First-principles data

## FeCoNi6 in P4/mmm, neutral Co on the Ni site (next to 4 Fe and 8 Ni), 32-atom cell, from the pure elements
DFT-PBEsol results
formation energy: 0.02 eV

## Li2CSe3 in P63/mcm, neutral Se interstitial, 36-atom cell, from the pure elements
DFT-r2SCAN results
remark: doubtful: it includes the strain energy of another functional's geometry
formation energy: 0.99 eV